Calculated properties

Crystal  Case  Method  Remark  ¹⁷O C_Q [MHz]  EFG tensor asymmetry
InGaZnO4 in a low-density amorphous state at 5.24 g/cm³  O atom (bonded to 3 In and 1 Ga; 3.14 Å from the defect) at an O vacancy (charge 0; the missing O was bonded to 2 Ga and 1 Zn; nearest metals Ga at 1.4 Å, Ga at 1.6 Å, Zn at 2.2 Å, Ga at 3.3 Å and In at 3.3 Å)  r²SCAN  such values missed their lab check; a learned potential made the glass; the sign means little, as η is near 1  2.48  0.91